Simulation summary

At the r2SCAN level, ReGd2O5 in No. 85 shows a % change in a per 1% change in cell volume of 0.25 and a percentage change in lattice constant c for a volume change of 1% of 0.49. At the r2SCAN+U level, MoSc3O6 in No. 148 (temp. 600 K) shows a frequency below which phonons contribute 50% of κ_L in 100 nm grains of 96 1/cm and a frequency below which phonons contribute 90% of κ_L in 100 nm grains of 253 1/cm. At the r2SCAN level, IrLaO3 in No. 62 shows a mean phonon frequency ⟨ω⟩ for La atoms of 134 1/cm, a mean phonon frequency ⟨ω⟩ for Ir atoms of 168 1/cm and a mean phonon frequency ⟨ω⟩ for O atoms of 415 1/cm. At the r2SCAN level, Sc2BiSbO8 in No. 65 shows a wavenumber of the highest-lying longitudinal polar phonon of 768 1/cm. According to r2SCAN+rVV10, LiC5H3O4N2·H2O in No. 1 has a mean on-site force constant Φ_ii of Li of 88 N/m, a mean on-site force constant Φ_ii of C of 854 N/m, a mean on-site force constant Φ_ii of O of 466 N/m, a mean on-site force constant Φ_ii of N of 819 N/m and a mean on-site force constant Φ_ii of H of 248 N/m. According to r2SCAN, MgGaF5 in C2221 has a low-frequency dielectric constant of 6.1. According to r2SCAN, KLiSe in P4/nmm has a low-frequency dielectric constant of 7.8. At the r2SCAN+rVV10 level, delta-GaSe in No. 186 (temp. 600 K) shows a lattice thermal conductivity of 7.7 W/m·K, an isotopically pure lattice thermal conductivity of 7.8 W/m·K, a lattice thermal conductivity at a grain size of 100 nm of 4.7 W/m·K, a lattice thermal diffusivity (D_lat) of 4.6 mm²/s, a C_V per unit volume of 1.66 MJ/(m³ K) and a mode-heat-capacity-weighted average anharmonic linewidth as a percentage of frequency of 1.8.